Simulation summary

r2SCAN run on FeCoNi₆B₄ (space group Amm2) finished: longest distance from B to its first shell of neighbours = 2.196 Å
r2SCAN run on CrB-type vanadium monoboride finished: longest distance from B to its first shell of neighbours = 1.789 Å
r2SCAN run on Hf₂B₃C (space group Imm2), -3% uniaxial strain along [010] finished: longest distance from B to its first shell of neighbours = 1.803 Å, mean transverse strain = 0.804 %
PBEsol run on Fe₂CoNiB₄ (space group Amm2), +0.5% biaxial strain in the (010) plane finished: longest distance from B to its first shell of neighbours = 2.144 Å, strain normal to the (010) plane = -0.589 %
PBEsol run on MnBAsO (space group Pmc21), at 12 GPa finished: longest distance from B to its first shell of neighbours = 1.374 Å, change in volume = -13.54 %
HSE06 run on B₆NP₅ (space group Pmm2), -3% biaxial strain in the (001) plane finished: longest distance from B to its first shell of neighbours = 1.943 Å, strain normal to the (001) plane = 1.336 %
r2SCAN run on Cr₃B₄ (space group Immm), at 8 GPa finished: longest distance from B to its first shell of neighbours = 1.737 Å, change in volume = -2.346 %
PBEsol run on CoNiB (space group Aem2), -1.5% biaxial strain in the (100) plane finished: longest distance from B to its first shell of neighbours = 2.124 Å, strain normal to the (100) plane = 1.354 %